First-principles data

We ran PET-MAD-S 1.6 (machine-learned potential) on Y₅AgS₄ (C2/m) and found that its V/N is 22 A^3/atom.
When AuGaS₂ (Ibam) is calculated with HSE06+D3, the V/N is 22 A^3/atom.
When BaAgNiF₆ (C2) is calculated with DFT-PBEsol, the V/N is 16 A^3/atom.
We ran DFT-PBEsol on La2Pd4ZnHg3 (C222) and found that its V/N is 21 A^3/atom.
We ran DFT-PBEsol on AgZn2GaO4 (Fmm2) (remark: doubtful: it relaxed to a cell whose proportions differ from the given one's by over 8%) and found that its V/N is 13 A^3/atom.
When In₄SiGeS₁₀ (P1) is calculated with DFT-PBEsol, the V/N is 27 A^3/atom.
When CdHg4Se2Te3 (I-4m2) is calculated with DFT-PBEsol, the V/N is 32 A^3/atom.
When Li4Sr4BiSb3 (I4mm) is calculated with PET-MAD-S 1.6 (machine-learned potential), the V/N is 28 A^3/atom.